Calculated properties

Compound	Symmetry	Case	Functional	Remark	Result
Rb5H3Cl2 (010) surface	C2/m	4.3 Å film	HSE12s	doubtful: the cells may differ in a second way, such as a distortion that only some of them made, so their differences needn't come from the stated change	ionization potential 4.43 eV
AlCu2Hf	P63/mmc	neutral point defect V_Cu, 32-atom cell, from the pure elements	LDA	doubtful: it includes the strain energy of another functional's geometry	E_f 1.81 eV
ordered Sn0.25Ge0.75Se0.25Te0.75	Pm	point defect Ag_Sn, 1 in 4	r2SCAN	-	substitutional energy 0.41 eV
YIrSi3	I4mm	Ge substituting for Si (5-fold site), 1 in 15	r²SCAN+D3(BJ)+SOC	-	D(E) averaged from about 0.4 eV below to about 0.4 eV above E_F 0.261 states/eV per atom
AgRuF6	P-31c	point defect Fe_Ru, 1 in 6	PBEsol	-	substitutional energy -0.75 eV
Pt4Ni	I4/m	(110) surface, 4.3 Å film	r2SCAN	-	magnetic moment 0.66 μB/atom
Y2Se3 (001) surface	Fddd	12.1 Å film	LDA	-	ionization potential 5.43 eV
SnSrP2O8	P-3	-	r2SCAN	-	a 4.871 Å; cell length c 7.463 Å
Hf3PTe3	P21/m	neutral point defect Te_i, 28-atom cell, from the pure elements	BEEF-vdW	doubtful: it includes the strain energy of another functional's geometry	E_f 3.55 eV
Ag4Nb3HfGe8	I4mm	-	HSE06	-	D(E) averaged from about 0.4 eV below to about 0.4 eV above E_F 0.242 states/eV per atom
Ga3Ru2Ca (110) surface	Cmcm	6.0 Å film	HSE06	-	D(E) averaged from about 0.2 eV below to about 0.2 eV above E_F 0.529 states/eV per atom
GaInRb2As2O	Cm	-	HSE06	-	conduction-band effective mass 0.17 m0
Ag3LiCl4 (100) surface	I-42m	8.7 Å film	WC	-	ionization potential 7.27 eV
Ga3RuSr2 (10-10) surface	P63/mmc	9.9 Å film	r²SCAN+rVV10	-	work function 2.32 eV
Ga9ZnMg2	P4/mmm	point defect Cd_Ga (site 3 of 4), 1 in 18	HISS	-	D(E) averaged from about 0.4 eV below to about 0.4 eV above E_F 0.290 states/eV per atom
Ga5RhZr3	P31m	neutral point defect Rh_i, 27-atom cell, from the pure elements	r²SCAN+rVV10	-	E_f 2.37 eV